Simulation summary

## V_N defect in the interface region of Si2N2O on Si(001), d = 2.6 Å into a-Si2N2O from interface 2, 3 Si nearest neighbors, EF − EV(Si) = 0, N2-molecule chemical potential
r2SCAN results
remark: one site in one model; the defect moves or rebonds away from this site; not checked against measurements
defect formation energy in charge state +1: 2.99 eV

## adsorbed B atom on Al3Sc(111) with mixed Al–Sc termination
optB88-vdW//rev-vdW-DF2 results
remark: the same calculation in rev-vdW-DF2 missed its lab check; the surface itself rearranges; an adsorbed atom has sunk below the surface
energy of formation from BH3(g) and H2(g): -0.26 eV

## W(CH2)(CH3)/W(110) adsorption system
optB88-vdW//rev-vdW-DF2 results
remark: the same calculation in rev-vdW-DF2 missed its lab check
formation energy (reference species: W(s), CH4(g), H2(g)): 1.47 eV

## N on O's site in amorphous In-Ga-Zn oxide (In:Ga:Zn = 5:1:3), at an O site originally bonded to Zn at 1.99 Å, In at 2.05 Å, In at 2.09 Å, Fermi level at the conduction band minimum, against ½N2 and ½O2
r2SCAN results
remark: a learned potential made the glass; not checked against measurements, and a related check on crystals missed; one site in one model
formation energy in charge state +1: 5.49 eV

## Ru(CH2CHCHCH)(PhEt) adsorbed on Ru(0001), PhEt: ethylbenzene
RPBE//rev-vdW-DF2 results
remark: the same calculation in rev-vdW-DF2 missed its lab check
formation energy (reference species: Ru(s), CH4(g), H2(g)): 13.55 eV

## RuH(PF3)4 adsorbed on the Al-terminated RuAl(100) surface
RPBE//rev-vdW-DF2 results
remark: the same calculation in rev-vdW-DF2 missed its lab check; some starts fell apart, so it may be short-lived
E_form using solid Ru and HF, PH3 and H2 gases as references: -6.12 eV

## TiF adsorbed on the Al-terminated Al3Ti(110) surface
optB88-vdW//rev-vdW-DF2 results
remark: the same calculation in rev-vdW-DF2 missed its lab check
formation energy (reference species: Ti(s), HF(g), H2(g)): -1.63 eV

## cyclo[CH(SiI)CHCHCHCH] on Si-terminated tetragonal WSi2(112)
r2SCAN+rVV10//rev-vdW-DF2 results
remark: the same calculation in rev-vdW-DF2 missed its lab check
formation energy referenced to gas-phase HI, SiH4, CH4 and H2: 3.79 eV

## chlorine-on-oxygen substitutional defect in In2O3 (amorphous), former O site (4 × In, originally 2.09, 2.14, 2.21, 2.27 Å), EF at CB edge, vs. 1/2 Cl2 and 1/2 O2
DD-PBE0 results
remark: a learned potential made the glass; not checked against measurements; one site in one model; includes a lasting rearrangement of the glass
formation energy in charge state -1: 3.23 eV

## F on O's site in amorphous In-Ga-Zn oxide (In:Ga:Zn = 1:3:2), at an O site originally bonded to Ga at 1.84 Å, Zn at 1.89 Å, In at 2.16 Å, Fermi level at the conduction band minimum, against ½F2 and ½O2
HSE06 results
remark: a learned potential made the glass; not checked against measurements; one site in one model; may include the glass's own relaxation; the ion has left its site, so it's more like an interstitial near a neutral vacancy
formation energy in charge state -1: 0.08 eV

## COOH adsorbed on Al-terminated θ-CuAl2(001)
rev-vdW-DF2 results
remark: this method missed its lab check
E_f [H2O(g)/CH4(g)/H2(g) reference]: 1.13 eV

## F on O's site in amorphous InGaZnO4 of low density (4.75 g/cm³), at an O site originally bonded to Zn at 1.95 Å, Zn at 2.00 Å, Zn at 2.05 Å, In at 2.06 Å, Fermi level at the conduction band minimum, against ½F2 and ½O2
DD-PBE0 results
remark: a learned potential made the glass; not checked against measurements; one site in one model
formation energy in charge state +1: -0.48 eV
formation energy in charge state -1: 0.20 eV

## Mo(C6H6)* on the Si-terminated hexagonal MoSi2(10-11) surface
RPBE//rev-vdW-DF2 results
remark: the same calculation in rev-vdW-DF2 missed its lab check
formation energy (reference species: Mo(s), CH4(g), H2(g)): 6.53 eV

## oxygen vacancy near the a-Al2O3/a-SiO2 interface, at a depth of 1.7 Å in amorphous SiO2 from interface 1, 2-fold coordinated by Si, EF = E_VBM of a-Al2O3, relative to molecular O2
r2SCAN results
remark: one site in one model; not checked against measurements
defect formation energy in charge state +1: 3.60 eV
defect formation energy in charge state 0: 5.11 eV

## nitrogen-on-oxygen substitutional defect in amorphous indium-gallium-zinc oxide (In:Ga:Zn molar ratio of 10:1:1), O site originally coordinated by Ga (1.83 Å), Zn (1.94 Å) and In (2.13 Å), EF at the CBM, referenced to ½N2 and ½O2
HSE06 results
remark: a learned potential made the glass; not checked against measurements, and a related check on crystals missed; one site in one model; may include the glass's own relaxation
formation energy in charge state +1: 5.11 eV
formation energy in charge state -1: 4.79 eV

## Ta(NH2)F3 adsorbed on N-terminated ε-TaN(10-11)
r2SCAN+rVV10//rev-vdW-DF2 results
remark: the same calculation in rev-vdW-DF2 missed its lab check
E_form using solid Ta and HF, NH3 and H2 gases as references: -7.84 eV

## MoO2(CH3)Cl/Mo(110) adsorption system
r2SCAN+rVV10//rev-vdW-DF2 results
remark: the same calculation in rev-vdW-DF2 missed its lab check
formation energy w.r.t. Mo(s) + CH4(g) + HCl(g) + H2O(g) + H2(g): -3.90 eV

## interstitial fluorine in amorphous indium gallium oxide (In:Ga = 1:2), at a site where it rests at charge -1 as a fluoride ion, with F bonded to Ga at 1.87 Å, Fermi level at the conduction band minimum, against ½F2
HSE06 results
remark: a learned potential made the glass; not checked against measurements; one site in one model
formation energy in charge state -1: -3.13 eV

## HCO adsorbed on Rh(111) with an C precoverage of 4.0 nm⁻², A = 1.01 nm²
rev-vdW-DF2 results
remark: this method missed its lab check on clean surfaces
E_f [CH4(g)/H2O(g)/H2(g) reference]: 1.42 eV

## Co(CH3CH(CH3)NC(CH3)NC(CH3)CH3)(iPr-amd) adsorbed on Co/Si-terminated CoSi(100), iPr-amd: N,N'-diisopropylacetamidinate
RPBE//rev-vdW-DF2 results
remark: the same calculation in rev-vdW-DF2 missed its lab check; some starts fell apart, so it may be short-lived
E_form using solid Co and CH4, NH3 and H2 gases as references: 19.04 eV

## interstitial chlorine in amorphous indium gallium zinc oxide (In:Ga:Zn = 4:1:1), at a site where it rests at charge -1 as a chloride ion, with Cl bonded to Ga at 2.57 Å, Zn at 2.72 Å, Zn at 2.82 Å, In at 2.82 Å, Fermi level at the conduction band minimum, against ½Cl2
HISS results
remark: a learned potential made the glass; not checked against measurements; one site in one model
formation energy in charge state -1: -0.99 eV

## near-interface V_O for SiO2 on the polar c-plane faces of 4H-SiC, 3.8 Å into the amorphous SiO2 from interface 2, the C face, (000-1), of 4H-SiC against SiO2, at a site bonded to 2 Si, Fermi level at the VBM of 4H-SiC, against O2 molecules
HSE06 results
remark: one site in one model; not checked against measurements
defect formation energy in charge state +2: 3.54 eV
defect formation energy in charge state +1: 5.68 eV
defect formation energy in charge state 0: 6.48 eV

## peroxo defect of charge +2 arising from hole self-trapping in noncrystalline In-Ga oxide (In:Ga molar ratio 1:1), on atoms within a few Å of an O site at the top of the valence band, originally bonded to In at 2.00 Å, In at 2.04 Å, Fermi level at the conduction band minimum, against the perfect film
DD-PBE0 results
remark: a learned potential made the glass; not checked against measurements, and a related check on crystals missed; one site in one model; includes a lasting rearrangement of the glass
formation energy in charge state +2: 3.84 eV

## nitrogen-on-oxygen substitutional defect in amorphous indium-gallium-zinc oxide (In:Ga:Zn molar ratio of 5:1:6), O site originally coordinated by Ga (1.82 Å), Zn (1.85 Å) and In (2.06 Å), EF at the CBM, referenced to ½N2 and ½O2
HISS results
remark: a learned potential made the glass; not checked against measurements, and a related check on crystals missed; one site in one model
formation energy in charge state +1: 5.43 eV
formation energy in charge state -1: 3.66 eV

## CHC adsorbate on the Al/Ir-terminated IrAl(110) facet
RPBE//rev-vdW-DF2 results
remark: the same calculation in rev-vdW-DF2 missed its lab check
energy of formation from CH4(g) and H2(g): 3.54 eV

## AlBrCl adsorbed on Al-terminated γ-TiAl(110)
optB88-vdW//rev-vdW-DF2 results
remark: the same calculation in rev-vdW-DF2 missed its lab check
E_form using solid Al and HBr, HCl and H2 gases as references: -3.76 eV

## chlorine-on-oxygen substitutional defect in amorphous indium-gallium-zinc oxide (In:Ga:Zn molar ratio of 1:1:2), O site with nearest neighbors before doping at 1.93, 2.01, 2.11 Å (Zn) and 2.08 Å (In), EC − EF = 0, energies referred to ½Cl2 and ½O2
HSE06 (relaxed in HSE06) results
remark: a learned potential made the glass; not checked against measurements; one site in one model
formation energy in charge state +1: 1.33 eV

## CCHCHCHC adsorbate on the Al/Ni-terminated NiAl(110) facet
r2SCAN+rVV10//rev-vdW-DF2 results
remark: the same calculation in rev-vdW-DF2 missed its lab check
energy of formation from CH4(g) and H2(g): 6.93 eV

## interstitial fluorine in amorphous indium gallium zinc oxide (In:Ga:Zn = 4:2:3), site average, EF at the conduction-band edge, referenced to ½F2
HISS results
remark: a learned potential made the glass; not checked against measurements
formation energy in charge state -1: -3.76 eV

## chlorine-on-oxygen substitutional defect in amorphous indium-gallium-zinc oxide (In:Ga:Zn molar ratio of 1:3:6), O site with d(O–Ga) = 1.83 Å and d(O–Zn) = 1.94, 1.94, 2.40 Å in the defect-free cell, εF at CBM, μ = ½E(Cl2) and ½E(O2)
HISS results
remark: a learned potential made the glass; not checked against measurements; one site in one model; includes a lasting rearrangement of the glass
formation energy in charge state -1: 3.71 eV

## H interstitial near the Si(110) interface with SiO2, 0.0 Å into the Si from interface 2, bonded to 1 O at charge +1, bonded to 1 Si at charge -1, Fermi level at the VBM of Si, against H2 molecules
HSE06 results
remark: one site in one model; not checked against measurements
defect formation energy in charge state 0: 1.48 eV
defect formation energy in charge state -1: 2.04 eV

## CH3CH2CHC adsorbed on Pt(111)
optB88-vdW//rev-vdW-DF2 results
remark: the same calculation in rev-vdW-DF2 missed its lab check
energy of formation from CH4(g) and H2(g): 2.53 eV